Calculated properties

zinc blende GaAs, Si–O complex (Si_{Ga}–O_{As}), charge -1, spin 1/2, about Cs symmetry, nucleus: As with 4 Ga at 2.44 to 2.68 Å, 2.68 Å from the atom with the most spin, mean of 2 alike | PBEsol on HSE06 geometries (remark: this charge is never the stable one; not a gapped ground state in this method) | CQ(⁷⁵As) -20.5 MHz | spin density integrated over the atom's Voronoi cell 0.040 electrons